Computed values

Formula  Symmetry  Method  Incompressibility [GPa]
NaTlBa₂Br₆  R3  PBEsol  16
CaNiGeSi₂  I4mm  PBEsol  100
Gd₃C  Immm  r2SCAN  53
SbP₃O₄F₄  P1  rVV10  18
BaPtF  R3̄m  PET-MAD-S 1.6 (machine-learned potential)  85
KNa₂As  Fm3̄m  LDA  26
IrSi2  Pnnm  MACE-MPA-0 (machine-learned potential)  171
Cs₆Au₄BrCl  I4/mmm  PBEsol  16